r²SCAN predicts that the neutral point defect Ga_Au (5-fold site) in Ba-Au-Ag-Ga compound Ba2Au3AgGa4 in #115 (30-atom cell) has a DOS within ~0.4 eV of EF of 0.490 states/eV per atom. GGA-PBEsol gives the neutral point defect V_Rh in lanthanum yttrium rhodium germanide LaYRh2Ge4 in #12 (32-atom cell) a DOS within ~0.4 eV of EF of 0.441 states/eV per atom. HSE predicts that a 2D slab of Ti2CF2 has a DOS within ~0.4 eV of EF of 0.261 states/eV per atom. MS-B86bl predicts that the neutral point defect Hf_i in calcium hafnium nitride CaHf3N4 in #194 (48-atom cell) has a DOS within ~0.4 eV of EF of 0.243 states/eV per atom. GGA-PBEsol predicts that a neutral Ge interstitial in Ba5Ge2Bi in I4/mcm (32-atom cell) has a DOS within ~0.4 eV of EF of 0.543 states/eV per atom. HSE gives the neutral point defect V_Ag in La-Y-Ag compound La2YAg in #12 (32-atom cell) a DOS within ~0.4 eV of EF of 0.955 states/eV per atom. r²SCAN gives Zr substituting for Au in NbAu2 in P6/mmm (5.56% Zr) a DOS within ~0.4 eV of EF of 0.596 states/eV per atom. GGA-PBEsol predicts that the neutral point defect Ag_In (site 1 of 2) in Ag-In-Sn compound Ag12In3Sn in #69 (32-atom cell) has a DOS within ~0.4 eV of EF of 0.307 states/eV per atom.